r2SCAN-D4/SMD//B3LYP-D4 gives the Si-O bond-breaking step in the acid hydrolysis of borosilicate glass by aqueous H$_3$O⁺ (cluster model SiF$_3$-OB(OH)$_2$) (3 further explicit waters, etchant at 1 mol/L, associative path) (remark: this method missed its lab check; a lower path may exist; probably too high, as the hydronium must stay beside the bond) a Gibbs energy barrier at 25 °C (largest rise from the reactants or any minimum reached first) of 64.6 kJ/mol and a log10 of the Eyring rate per bond in s⁻¹ (25 °C, 1 mol/L of etchant) of 1.5.
r2SCAN+rVV10 predicts that a Nb atom (bonded to H and 5 Cl) of intact adsorbed NbCl5 on H–Si(100)(2×1) with one Si–H bond per dimer atom (coverage 0.85 per nm²) has a bond length Nb-H of 2.03 Å, a shortest bond length Nb-Cl of 2.26 Å, a longest bond length Nb-Cl of 2.33 Å and a height above the adsorbate-free surface's top heavy atom of 3.2 Å.
GGA-PBEsol predicts that wurtzite GaN co-doped with Mg (8.33% of cation sites) and Si (8.33% of cation sites) ((0001) film at -2% biaxial strain, one quasi-random Ga40Mg4Si4N48 cell) (remark: not checked against measurements) has a lattice constant a of 3.112 Å and a lattice constant c of 5.225 Å.
rev-vdW-DF2 predicts that the reaction CCHCHC(C)O* → CCHCHCO* + C* on Ir(211) (remark: this method missed its lab check; the barrier may be far too high, as the path may not begin at the reactant's lowest pose) has an activation barrier from the adsorbed reactant of 1.57 eV.
transition-state theory on rev-vdW-DF2//r2SCAN+rVV10 predicts that the reaction O-[C3H9Si]* + MoCl5 → O-MoCl4* + [C3H9Si]Cl at a full inhibitor layer of (dimethylamino)trimethylsilane (bound by SiMe3(NMe2) + H* → SiC3H9* + C2H7N; 3.0 per nm²), less one molecule per cell, on hydroxylated monoclinic ZrO2(-111), with 4.5 bridging OH per nm² (1.33 nm² cell, gas at 10 Pa) (remark: not checked against measurements; an unconfirmed saddle; other bonds change too; with estimated vibrations) has a log10 of the rate constant of the reaction from the adsorbed state in s⁻¹ (400 °C) of 4.2.
rev-vdW-DF2 predicts that adsorbed CH$_3$CHO on Si-terminated CoSi$_2$(111) (remark: this method missed its lab check on binding energies) has a harmonic free energy of adsorption at 10 Pa (200 °C) of 0.34 eV, a harmonic free energy of adsorption at 10 Pa (300 °C) of 0.62 eV and a harmonic free energy of adsorption at 10 Pa (400 °C) of 0.90 eV.
HSE06 hybrid DFT predicts that wurtzite ZnO with Be on 16.7% of the cation sites (stress-free, one quasi-random Zn40Be8O48 cell) (remark: this method missed its lab check) has a computed band gap (counting any defect levels) of 3.07 eV.
r2SCAN+rVV10 predicts that HfO$_2$ with the monoclinic P21/c structure and dual cation substitution by La (3.12%) and Nb (3.12%) (stress-free, one quasi-random Hf30LaNbO64 cell) has an effective coordination number of La of 6.7, a mean bond length of La of 2.346 Å, an effective coordination number of Hf of 6.7, a mean bond length of Hf of 2.128 Å, an effective coordination number of Nb of 6.4 and a mean bond length of Nb of 2.044 Å.